Within harmonic transition-state theory on rev-vdW-DF2, *SiHI → *SiH + *I over Mo(321) (remark: this method missed its lab check on barriers; the saddle is mainly another motion than the bond's breaking) is found to have a base-10 logarithm of the forward reaction rate constant in s⁻¹ at 200 °C of 10.9, a base-10 logarithm of the forward reaction rate constant in s⁻¹ at 300 °C of 11.1, a base-10 logarithm of the forward reaction rate constant in s⁻¹ at 400 °C of 11.3 and a log10 of the site-normalized backward rate constant in s⁻¹ at unit coverages, 300 °C of -6.7.
*RuOF₄ → *RuF₄ + *O over Ru(0001) was studied in harmonic transition-state theory on rev-vdW-DF2 (remark: this method missed its lab check on barriers; the saddle has no imaginary mode on a rigid slab), where its base-10 logarithm of the forward reaction rate constant in s⁻¹ at 200 °C equals 12.2, its base-10 logarithm of the forward reaction rate constant in s⁻¹ at 300 °C equals 12.3, its base-10 logarithm of the forward reaction rate constant in s⁻¹ at 400 °C equals 12.3, its log10 of the site-normalized backward rate constant in s⁻¹ at unit coverages, 300 °C equals 5.3 and its log₁₀ of the surface reaction probability per collision from the gas phase at 300 °C equals 0.0.